Computed values

| Compound | Symmetry | Case | Theory | Remark | Result |
|---|---|---|---|---|---|
| YIr2B2C | No. 139 | - | r2SCAN meta-GGA | - | formation energy -0.64 eV per atom |
| Y3Cu2Al7 | R-3m | - | r2SCAN meta-GGA | - | formation energy -0.54 eV per atom |
| MgCu4In | No. 216 | - | r2SCAN meta-GGA | - | formation energy -0.13 eV per atom |
| Pb2WO5 | No. 12 | - | r2SCAN meta-GGA | - | density 7.98 g/cm³; energy above competing phases 4 meV/atom; cohesive energy 5.35 eV/atom |
| K3Au5In (101) | No. 74 | - | r2SCAN+rVV10 | - | surface energy 0.59 J/m² |
| Ga2O3:Mg (N_Mg = 10^19.3 cm⁻³, T_growth = 1300 °C, anion share = 1) | - | - | Our DFT code (r2SCAN) | - | acceptor level 0.385 eV |
| PrCoGe (001) | No. 129 | treated as non-magnetic | r2SCAN meta-GGA | - | work function 2.34 eV |
| Pd2Pt2In | No. 12 | - | r2SCAN meta-GGA | - | volume 15.9 Å³ per atom |
| surface of H3CO–Si–O–Si–SH dimers strained by +1.5% | - | - | r2SCAN ΔSCF with a full core hole | - | O 1s shift -0.04 eV; Si 2p shift of the right atom 1.33 eV |
| BAs:Si (N_Si = 10^18 cm⁻³, T_growth = 900 °C, anion share = 0.7) | - | - | Our DFT code (r2SCAN) | - | log10 of the holes per cm³ 17.86; acceptor level 0.0453 eV; supersaturation -0.464 eV |
| CsAlSiO4 | F-43m | - | r2SCAN meta-GGA | - | density 3.57 g/cm³; energy above competing phases 48 meV/atom; cohesive energy 5.89 eV/atom |
| YNi2Si2 | I4/mmm | - | r2SCAN meta-GGA | - | density 5.89 g/cm³; energy above competing phases -69 meV/atom; cohesive energy 5.43 eV/atom; states at Fermi level 0.58 per eV per atom |
| Ba2CdB6O12 (10-11) | No. 148 | - | r2SCAN+rVV10 | - | surface energy 0.72 J/m² |
| NbN on 1.4 nm HfO2 and 0.7 nm SiO2, cap plane with 1 Sc, oxygen plane with 3 N, contact plane with 4 W, second plane with 4 C | - | - | GGA-PBE | - | work of separation 7.18 J/m² |
| BaNiSn3 | I4mm | - | GGA-PBE | - | density 7.00 g/cm³; energy above competing phases -24 meV/atom; cohesive energy 3.71 eV/atom; states at Fermi level 0.41 per eV per atom |
| AcGaSi | No. 63 | - | r2SCAN meta-GGA | - | formation energy -0.70 eV per atom |
| BaAu | No. 63 | - | GGA-PBE | - | formation energy -0.74 eV per atom |
| beryllium in Ga23In13N36 of thickness 4 nm | - | - | VASP (HSE06 on PBE+U geometries) | - | level above the valence edge 0.7425 eV; log10 of the SRH lifetime -8.28 s; log10 of the internal quantum efficiency at 10 A/cm² -0.719 % |
| orthorhombic VIr (021) | - | - | r2SCAN+rVV10 | - | work function 5.02 eV |
| half-Heusler LiAuSb (110) | - | - | r2SCAN meta-GGA | - | work function 4.47 eV |
| AcGaO3 | No. 167 | - | GW (G0W0 from r2SCAN) | - | theoretical band gap 5.33 eV |
| NdNi2Sb2 | No. 62 | - | r2SCAN meta-GGA | 4f moments left out | net magnetic moment 0.00 μB per atom |
| LiBaPdGe | No. 11 | - | GGA-PBE | - | formation energy -0.55 eV per atom |
| YAgSn2 (110) | No. 123 | - | r2SCAN meta-GGA | - | work function 3.97 eV |